Computed values

crystal & symmetry & method & sizes of spin moments (with spin-orbit coupling, Fe) [μB] \\
\hline
monoclinic Rb2HgFeBr6 & #12 & r²SCAN+U+rVV10 & 3.60 \\